r2SCAN+U run on TiNi4GeO8 (F-43m, #216) finished: bulk modulus = 201 GPa
r2SCAN run on chalcopyrite cadmium tin diphosphide (I-42d, #122) finished: bulk modulus = 65 GPa